Calculated properties

compound; symmetry; case; functional; remark; result
ordered NiGe0.25Si0.75; Pm; -; LDA; doubtful: it includes the strain energy of another functional's geometry; enthalpy of formation -0.5 eV per atom
lanthanum scandium aluminum oxide LaScAl2O6; P-3m1; -; PBEsol; -; m_e* 0.41 m_e
GeSiN2O; Cm; -1.5% biaxial strain parallel to (001); PBEsol; -; theoretical lowest direct band-gap energy E_dir 3.751 eV
GeSi5; P3m1; -; GFN1-xTB (tight binding); -; elastic constant C44 39.33 GPa